At the HSE06 hybrid DFT level, an arsenic dopant on a bismuth site (As_Bi) in BiIn2Pt9 [P4/mmm] (1 out of 4) shows an electronic density of states near the Fermi level (within about 0.4 eV) of 0.381 states/eV per atom.
According to DFT (PBEsol), MgPtSc [P31m] has an electronic density of states near the Fermi level (within about 0.4 eV) of 0.766 states/eV per atom.
At the MS-PBEl level, Fe substituting for Pd in B2 PdAl [Pm-3m] (1 in 16) shows an electronic density of states near the Fermi level (within about 0.4 eV) of 0.348 states/eV per atom, a near-EF spin polarization of -3.33 %, a net magnetic moment of the simulation cell (spin only) of 1.93 Bohr magnetons and a maximum site-projected spin moment of 1.751 Bohr magnetons.
According to r2SCAN+rVV10, a neutral platinum antisite on the nickel site (Pt_Ni) (site 3 of 3) in Fe2Ni3Pt3 [Pmmm] (32-atom simulation cell) has an electronic density of states near the Fermi level (within about 0.4 eV) of 0.624 states/eV per atom, a near-EF spin polarization of -56.40 %, a net magnetic moment of the simulation cell (spin only) of 41.3 Bohr magnetons and a maximum site-projected spin moment of 3.437 Bohr magnetons.